Simulation summary

* bare AlN(10-10), ordered monolayer of the phosphonic acid C10H6F17O3P (R-PO(OH)2 → RPO3H* + H*, R = 1H,1H,2H,2H-perfluorodecyl, H* on a surface anion), 3.24 molecules per nm², 1 per cell: rev-vdW-DF2 (remark: this kind of calculation missed its lab check; protons moved, so the layer isn't quite the equation's product) monolayer thickness (from the uncoated surface's top atom to the molecules', not counting H) 14.1 Å
* clean Pt(111), ordered monolayer of the carboxylic acid C7H6O2 (R-COOH → RCOO* + ½ H2, R = phenyl), 3.75 molecules/nm², 1 per cell: rev-vdW-DF2 (remark: this kind of calculation missed its lab check) monolayer thickness (from the uncoated surface's top atom to the molecules', not counting H) 6.9 Å
* bare CoSi2(111), ending in a Si-Co-Si trilayer, ordered monolayer of the amine C12H27N (R-NH2 → RNH2*, R = dodecyl), 4.1 molecules/nm², 2 per cell: rev-vdW-DF2 (remark: this kind of calculation missed its lab check; not every molecule is bonded to the surface) monolayer thickness (from the uncoated surface's top atom to the molecules', not counting H) 13.7 Å
* bare monoclinic HfO2(001), ordered monolayer of the carboxylic acid C12H24O3 (R-COOH → RCOO* + H*, R = 11-hydroxyundecyl, H* on a surface anion), 3.79 molecules per nm², 1 per cell: rev-vdW-DF2 (remark: this kind of calculation missed its lab check; includes a rearrangement of the surface) monolayer thickness (from the uncoated surface's top atom to the molecules', not counting H) 11.0 Å
* α-Al2O3 (surface orientation (1-102), no adsorbates), ordered monolayer of the alcohol C8H18O (R-OH → RO* + H*, R = octyl, H* on a surface anion), 4.11 molecules/nm², 1 per cell: rev-vdW-DF2 (remark: this kind of calculation missed its lab check) monolayer thickness (from the uncoated surface's top atom to the molecules', not counting H) 8.5 Å
* clean rutile TiO2 (110) surface, ordered monolayer of the thiol C6HF5S (R-SH → RS* + H*, R = pentafluorophenyl, H* on a surface anion), 3.49 molecules/nm², 2 per cell: rev-vdW-DF2 (remark: this kind of calculation missed its lab check; sensitive to the slab's thickness; not every molecule is bonded to the surface; protons moved, so the layer isn't quite the equation's product) monolayer thickness (from the uncoated surface's top atom to the molecules', not counting H) 6.4 Å
* bare Nb(110), ordered monolayer of the amine C8H19N (R-NH2 → RNH2*, R = octyl), 3.72 molecules per nm², 2 per cell: rev-vdW-DF2 (remark: this kind of calculation missed its lab check) monolayer thickness (from the uncoated surface's top atom to the molecules', not counting H) 9.0 Å
* clean RuAl(110) surface, ordered monolayer of the alcohol C10H5F17O (R-OH → RO* + ½ H2, R = 1H,1H,2H,2H-perfluorodecyl), 2.66 molecules/nm², 1 per cell: rev-vdW-DF2 (remark: this kind of calculation missed its lab check; r2SCAN+rVV10's magnetism here may be an artefact) monolayer thickness (from the uncoated surface's top atom to the molecules', not counting H) 11.5 Å